DFT results

- LiCu3Al4O8 (C2, No. 5): PBE0 calculated smallest direct gap 3.839 eV
- titanium dioxide(B) (C2/m, No. 12): GFN1-xTB (tight binding) calculated smallest direct gap 2.124 eV [measured: TiO2 (anatase, I41/amd): smallest direct gap = 3.5 eV]
- ordered Ti0.5Zr0.5C (P63mc, No. 186): DFT (r2SCAN) calculated smallest direct gap 0.768 eV
- Na3CuI4 (R-3m, No. 166): DFT (LDA) calculated smallest direct gap 1.576 eV